| Compound | System | Theory | Remark | O 1s binding energy shift in the initial-state approximation, relative to the O mean in the pristine film [eV] | Initial-state contribution to the O 1s binding energy shift, referenced to the same atom with no defect present [eV] |
|---|---|---|---|---|---|
| low-density non-crystalline InGaZnO4 (mass density 5.24 g/cm³) | O atom (of a hydroxyl; neighbours Ga at 1.88 Å (which has 4 O), Zn at 1.93 Å (4 O); H at 1.005 Å; 1.0 Å from the defect) at interstitial H (charge +1; as a hydroxyl; nearest metals Ga at 2.5 Å, Zn at 2.5 Å, Zn at 2.9 Å, In at 3.1 Å and In at 3.4 Å) | r2SCAN | not checked against measurements; a learned potential made the glass; without the cell's charged background, about 0.2 eV higher per unit of positive charge; with the core hole its sign may differ | 0.61 | 0.72 |